Calculated properties

At the r2SCAN+rVV10 level, O-vacancy defect near the interface of an amorphous HfO2 film on amorphous SiO2 (0.6 Å into the amorphous HfO2 from interface 2, total charge 0, reaction: the O vacancy + H2 → 2 H on its cations) (remark: one path at one site in one model; not checked against measurements) shows a ΔEIS vs. neutral site + H2(g) of 0.79 eV, a transition-state energy relative to the isolated neutral site and gas-phase H2 of 1.15 eV and a final-state energy relative to the isolated neutral site and gas-phase H2 of -0.88 eV.

According to PBEsol, the band of the Mo-C stretch of C bonded to three Mo and O (one mode per cell) at the reacting site after the step W(CO)6 → W(CO)5* + CO* on bare molybdenum (110) substrate (cell covering 1.1 square nanometres) (remark: not checked against measurements; the product may have lower forms) has an infrared intensity per cell for polarization perpendicular to the surface of 0.0 km/mol.

At the ωB97M-V//r2SCAN+rVV10 level, the reaction InCl(g) → InCl* (adsorption of a growth species) on bare (111)B face of InAs reconstructed with 2×2 periodicity (cell cross-section 1.92 nm² parallel to the surface) (remark: not checked against measurements) shows an adsorption energy Ead (more negative means stronger binding) of -0.80 eV.

According to binary-encounter-Bethe (BEB) theory on G0W0 levels//ωB97X-D3(BJ), gaseous WF4 (name: tungsten tetrafluoride) (remark: not checked against measurements) has a total ionisation cross section σ_ion for 70 eV electrons of 8.51 Å², a total ionisation cross section σ_ion for 100 eV electrons of 9.01 Å², a total ionisation cross section σ_ion for 200 eV electrons of 8.15 Å², a total ionisation cross section σ_ion for 500 eV electrons of 5.35 Å² and a total ionisation cross section σ_ion for 1000 eV electrons of 3.40 Å².

According to r²SCAN, an O atom (bonded to 2 Ga and 1 Zn; 2.96 Å from the defect) at an O vacancy (charge 0; the missing O was bonded to 3 Ga; nearest metals Ga at 1.6 Å, Ga at 1.6 Å, Ga at 2.9 Å, Zn at 3.7 Å and Ga at 3.7 Å) in amorphous Ga-Zn oxide (Ga:Zn = 5:1) (remark: not checked against measurements; a learned potential made the glass; with the core hole its sign may differ) has an initial-state O 1s binding energy relative to the average for oxygen in the defect-free film of -0.20 eV and an initial-state ΔBE(O 1s) vs. the same atom without the defect of 0.29 eV.

According to LAK ΔSCF on r2SCAN geometries, an In atom (with a share of the trapped electrons; neighbours O at 2.08, 2.22, 2.36 and 2.56 Å; nearest metal Zn at 3.11 Å; 2.16 Å from the defect) at interstitial H (charge -1; as a hydroxyl; nearest metals In at 2.2 Å, In at 2.5 Å, Zn at 2.5 Å, In at 2.9 Å and Zn at 3.2 Å) in In-Zn-O in the amorphous phase (In:Zn at. ratio 2:1) (remark: not checked against measurements; a learned potential made the glass; it may ionize in a larger cell; metals trap two of the electrons, and in HSE06 such forms are almost never as stable as charge +1; without the cell's charged background, about 0.2 eV higher per unit of positive charge) has an In 3d BE shift vs. mean In BE of the defect-free film of -0.71 eV.

According to RPBE on rescaled r2SCAN geometries, decohesion between adjacent (111) planes in cubic Pb in Fm-3m (fracture between adjacent planes of atoms initially 2.88 Å apart) (remark: not checked against measurements) has a relaxed cleavage energy (sum over both faces, 1×1 cell) of 0.365 J m⁻², a rigid W_sep (both faces together, unrelaxed) of 0.420 J m⁻² and a maximum traction under rigid separation (estimated at the r2SCAN peak-traction opening) of 3.21 GPa.

According to r²SCAN, tetragonal NbAl3 in I4/mmm (D0₂₂ structure, uniaxial compression along [100], other stresses relaxed) has a lateral strain ε_lat parallel to [010] at 0.8% axial shortening of 0.3 %, a lateral strain ε_lat parallel to [010] at 2% axial shortening of 0.7 %, a lateral strain ε_lat parallel to [010] at 4% axial shortening of 1.5 %, a lateral strain ε_lat parallel to [010] at 6% axial shortening of 2.4 %, a lateral strain ε_lat parallel to [010] at 8% axial shortening of 3.3 % and a lateral strain ε_lat parallel to [010] at 10% axial shortening of 4.5 %.

At the rev-vdW-DF2 level, the band of the symmetric C-H stretch of CH3 bonded to C (one mode per cell) at the reacting site after the step O-MoCl4* + BEt3 → O-MoEtCl3* + BEt2Cl (earlier: MoCl5 binds at O-H and loses Cl as HCl) on hydroxylated α-cristobalite SiO2(101) (single silanols, 4.9 OH/nm²) (cell covering 1.6 square nanometres) (remark: not checked against measurements; the product may have lower forms) shows an infrared intensity per cell for polarization perpendicular to the surface of 0.2 km/mol.

At the r2SCAN ΔSCF on r2SCAN+rVV10 geometries level, a C atom (bonded to H, 2 C and Hf; one of 6 alike) of intact adsorbed HfCp2Me2 on bare Ru(0001) slab (adsorbate coverage of 0.99 per nm²) (remark: its lab check passed, but had no case like this; partly dissociated, with a bond stretched by over 18%) shows a binding energy of the C 1s photoemission line (zero at the Fermi level, calibrated using one measured line) of 284.56 eV.

At the r²SCAN level, polar orthorhombic (Pca21) Hf0.5Zr0.5O2 with N on 3.12% of the anion sites and compensating vacancies on 1.56% of the O sites ((111) film at 0% biaxial strain, one quasi-random Hf16Zr16O61N2 cell) (remark: not checked against measurements) shows a tr(ε^S)/3 (static, relative) of 23.5, a film k value (static, out-of-plane, fixed strain) of 23.4, an orientationally averaged ε∞ of 4.95, a long-axis (a) static dielectric constant, strain-clamped of 20.7, a static dielectric constant along b at fixed strain of 24.8 and a κ along the polar axis c (static, fixed strain) of 24.9.

At the ωB97M-V//PBE0-D3(BJ) level, the gas-phase reaction CuCp(PMe3) → CuCp + PMe3 (remark: this method missed its lab check; unsure, as CCSD(T) disagrees) shows a free energy change ΔG for the reaction at 700 K, 1 bar of 100 kJ/mol.